DFT-LDA run on CsNa2TaSe3S (Cm) (remark: doubtful: it includes the strain energy of another functional's geometry) finished: mixing energy relative to CsNa₂TaS₄ and CsNa₂TaSe₄ in the I-42m structure = -1.893 meV atom⁻¹